At the DD-r²SCAN level, a hafnium vacancy (VHf) in monoclinic hafnia (total magnetic moment 1 μB for q = -1 and 0 μB for q = -2, metastable configuration at q = -1) (remark: one charge is never the lowest (negative U)) shows a mass-weighted displacement ΔQ between the charge states (-1/-2) of 4.27 amu^½ Å and a largest displacement of an atom between the charge states (-1/-2) of 0.34 Å.